formula  space group  system  method  computed smallest direct gap [eV]
hexagonal Ba1 Ni1 O3  P63mc, no. 186  uniaxial strain ε = +0.8% along [1-100]  HSE06 hybrid DFT  3.204
cubic Al1 O4 V1  F-43m, no. 216  under 4.5 GPa  HSE06 hybrid DFT  5.431
triclinic Cl4 I2 In1 Na3  P-1, no. 2  ε_biax = +1% in the (001) plane  DFT (PBEsol)  2.050
Zr2Pt2GaSb  I-42d  at 2 GPa  SCAN0  2.279
monoclinic ordered Mg0.8Hg0.2O  C2/m, no. 12  -  WC  2.093
tetragonal Au2 O4 Sr1  I41/a, no. 88  -  HSE06 hybrid DFT  3.247
orthorhombic B1 Ga2 P3  Cmc21, no. 36  uniaxial strain ε = -1.5% along [010]  HSE06 hybrid DFT  2.289
rhombohedral Ge3 Si4  R3m, no. 160  -  DFT (PBEsol)  0.792